Calculated properties

crystal & symmetry & method & result \\
\hline
Te4O11F2 & C2/c & r²SCAN & K$_{0}$ 129 GPa \\
Cs$_{2}$Be$_{2}$O(P$_{2}$O$_{7}$) & C2/m, monoclinic & r2SCAN+rVV10 & computed minimum direct band gap 5.28 eV \\
Rh$_{2}$TiSi & Pnma, orthorhombic & GGA-PBE & enthalpy of formation -0.8 eV/atom \\
Ti$_{6}$PdSb$_{2}$ & P$\bar{6}$2m, hexagonal & r²SCAN & enthalpy of formation -0.5 eV/atom \\
Sr$_{3}$BiMnF$_{5}$ & P4/nmm, tetragonal & r²SCAN & enthalpy of formation -3.3 eV/atom \\
HfTi$_{2}$N$_{3}$Cl$_{3}$ & Aea2, orthorhombic & r2SCAN+rVV10 & enthalpy of formation -2.0 eV/atom \\
FeCoP$_{3}$Se & P$\bar{1}$, triclinic & r²SCAN & magnetic moment 0.0 μ_B/atom \\
Ba$_{3}$Co$_{2}$FeO$_{8}$ & P1, triclinic & r2SCAN+U & volume per atom 14 Å³/atom \\
cubic cesium perchlorate & - & GGA-PBE & magnetic moment 0.0 μ_B/atom \\
ScIn$_{3}$ & I4/mmm, tetragonal & r²SCAN & shear modulus G 36 GPa; Young's modulus of elasticity 91 GPa \\
HfMn$_{2}$Pt$_{3}$Sb$_{3}$ & Imm2, orthorhombic & r²SCAN & magnetic moment 1.0 μ_B/atom \\
PbZrF$_{8}$ & Pc, monoclinic & r²SCAN & D$_{calc}$ 6.08 g/cm3; formation energy with respect to competing phases 13 meV/atom; E$_{coh}$ 4.59 eV/atom \\